Computed values

[r2SCAN+rVV10] OH- and H-passivated Si(100)-2×1 with one of each per dimer, lined up on opposite sides of the dimer row, reaction O-H* + MgCp2 → O-Mg(C5H5)* + CpH (first ligand exchange), A_cell = 1.18 nm²: new Mg-O bond length in the product = 1.88 angstrom
[r2SCAN+rVV10] α-cristobalite SiO₂(101) surface with a single-silanol density of 4.9 nm⁻², reaction O-H* + MgCp2 → O-Mg(C5H5)* + CpH (first ligand exchange), in-plane supercell area 1.63 nm²: length of the newly formed Mg-O bond in the product = 1.91 angstrom